DFT results

Li2CS3 (space group P63/mcm)
functional: DFT (PBE)
lowest optical phonon frequency at Γ (imaginary shown as negative): 64.08 1/cm

Ga3Al2Sb5 (space group R3m), +3% uniaxial strain along [11-20], other dimensions held
functional: DFT (PBE)
strain energy per atom: 6.897 meV per atom
uniaxial stress (tension positive): 2.451 GPa

tantalum tungsten vanadium carbide (Ta4WVC6) (space group P3m1)
functional: DFT (PBE)
a: 3.128 Å
lattice constant c: 15.20 Å
crystal density: 13.28 g/cm3
average nearest-neighbor distance ⟨dNN⟩: 2.194 Å
min. V–1NN distance: 2.143 Å
distance from V to its farthest first-shell neighbor: 2.160 Å

magnesium cadmium zinc oxide (MgCdZn2O4) (space group P3m1)
functional: DFT (PBEsol)
formation energy per atom: -1.62 eV per atom